Simulation summary

| Compound | Symmetry | Case | Functional | Remark | ⁹¹Zr principal hyperfine coupling constant of smallest magnitude [MHz] | Zirconium-91 principal hyperfine coupling (intermediate in magnitude) [MHz] | A(⁹¹Zr) principal value (largest in magnitude) [MHz] |
|---|---|---|---|---|---|---|---|
| monoclinic ZrO2 | P21/c | Al on Zr's site next to Al on Zr's site, charge -1, spin 1/2, about C1 symmetry, nucleus: Zr with 7 O at 2.09 to 2.25 Å, 3.42 Å from the atom with the most spin | HSE06 | this charge is never the stable one; the isotropic part is numerically unsure by about 3 MHz; the isotropic part lacks core polarization | 2.34 | 2.58 | 2.77 |